DFT results

a (101̄)-oriented PdTe₅ surface (space group P2/m, No. 10) (terminated by half a plane of Te over Te and PdTe₂) was studied in r2SCAN+rVV10, where its work function equals 4.75 eV.

Within r²SCAN, a (111)-oriented B2 HfRu surface (space group Pm3̄m, No. 221) (terminated by half a plane of Ru over Hf) is found to have a work function of 3.75 eV.

Within r²SCAN, the (100) surface of Ca2Ni4ZnP3 (space group P-4m2) (ending in CaNi2ZnP over CaNi2P2) is found to have a work function of 4.13 eV.

The (0001) surface of Cu2Al3 (space group P-3m1) (ending in Al over Cu) was studied in r²SCAN, where its work function equals 4.32 eV.

a (150)-oriented LaFeSi₂ surface (space group Cmcm, No. 63) (terminated by Fe over Si) was studied in r²SCAN, where its work function equals 3.64 eV.

The (103) surface of ErCo2Si2 (space group I4/mmm) (ending in Co over Si) was studied in r²SCAN, where its work function equals 4.22 eV.

a (001)-oriented Cu₃Si surface (space group Pmmn, No. 59) (terminated by 2 Cu over Si) was studied in r²SCAN, where its work function equals 4.58 eV.

a (100)-oriented tetragonal NbRu surface (terminated by Ru over Nb) was studied in r²SCAN, where its work function equals 4.00 eV.

a (0001)-oriented BaSr₃Cu₄ surface (space group P3m1, No. 156) (terminated by Ba over 2 Cu) was studied in r2SCAN+rVV10, where its work function equals 2.70 eV.

The (001) surface of Sc2Rh4InAl (space group P4/mmm) (ending in 2 Rh over ScAl) was studied in r²SCAN, where its work function equals 3.99 eV.

Within r²SCAN, a (101)-oriented HfAg surface (space group P4/nmm, No. 129) (terminated by half a plane of Hf over Hf) is found to have a work function of 3.56 eV.

a (100)-oriented UV₂Al₂₀ surface (space group Fd3̄m, No. 227) (terminated by 2 Al over UAl₄) was studied in r²SCAN, where its work function equals 4.15 eV.

Within r²SCAN, the (111) surface of Mg5In3 (space group Fmmm) (ending in half a plane of In over Mg, In and Mg) is found to have a work function of 3.88 eV.

The (100) surface of CsCl-type MgRh (space group Pm-3m) (ending in Rh over Mg) was studied in r²SCAN, where its work function equals 4.37 eV.

Within r²SCAN, the (010) surface of YNiGa2 (space group Cmcm) (ending in Y over 2 Ga) is found to have a work function of 2.84 eV.

a (101̄4)-oriented Sn₄As₃ surface (space group R3̄m, No. 166) (terminated by Sn over As) was studied in r2SCAN+rVV10, where its work function equals 4.31 eV.

Within r2SCAN+rVV10, a (001)-oriented Bi₄As₃S surface (space group Pm, No. 6) (terminated by Bi over AsS) is found to have a work function of 3.68 eV.

The (001) surface of BaNi2Si (space group Pmmn) (ending in Ba over Ni2Si) was studied in r²SCAN, where its work function equals 1.57 eV.

Within r²SCAN, a (101)-oriented Sc₄Mg₃Ga surface (space group P4/mmm, No. 123) (terminated by Mg over Sc and Mg) is found to have a work function of 3.26 eV.

Within r²SCAN, the (001) surface of Dy5S7 (space group C2/m) (ending in S over Dy) is found to have a work function of 3.56 eV.

a (011)-oriented Mg₅In₆Sn surface (space group Immm, No. 71) (terminated by Sn over In) was studied in r²SCAN, where its work function equals 4.12 eV.

a (100)-oriented CaNiIn₂ surface (space group Cmcm, No. 63) (terminated by CaNiIn₂ over CaNiIn₂) was studied in r²SCAN, where its work function equals 3.80 eV.

a (101)-oriented MnFeGa surface (space group I4mm, No. 107) (terminated by Mn over Ga) was studied in r²SCAN, where its work function equals 3.68 eV.

Within r²SCAN, the (021) surface of Mg5Pd6Si (space group Cmmm) (ending in Mg over Pd and Mg) is found to have a work function of 3.56 eV.

Within r²SCAN, a (111)-oriented Co₂GaAl surface (space group Fm3̄m, No. 225) (terminated by half a plane of Al over Co) is found to have a work function of 4.32 eV.

a (110)-oriented Ti₅RhSb₂ surface (space group I4/mcm, No. 140) (terminated by Ti₂Sb₂ over 2 Ti) was studied in r²SCAN, where its work function equals 3.96 eV.

Within r²SCAN, a (100)-oriented W₃Al surface (space group Pm3̄n, No. 223) (terminated by half a plane of W over W₂Al) is found to have a work function of 4.51 eV.

Within r²SCAN, a (211)-oriented Ca₃Ir₄Si₄ surface (space group I4̄3m, No. 217) (terminated by IrSi (out of CaIrSi) over 2 Ir) is found to have a work function of 4.28 eV.

Within r²SCAN, a (001)-oriented PrCo₂B₂C surface (space group I4/mmm, No. 139) (terminated by B over 2 Co) is found to have a work function of 5.47 eV.

Within r²SCAN, a (001)-oriented FeCo₂Ge₂ surface (space group Pmma, No. 51) (terminated by Ge over 2 Co) is found to have a work function of 4.63 eV.

The (010) surface of Ti3SiO (space group Cmcm) (ending in half a plane of O over Ti) was studied in r²SCAN, where its work function equals 3.76 eV.

The (21-30) surface of Ba5Mg18Si13 (space group P-62m) (ending in BaSi over BaMg) was studied in r²SCAN, where its work function equals 2.92 eV.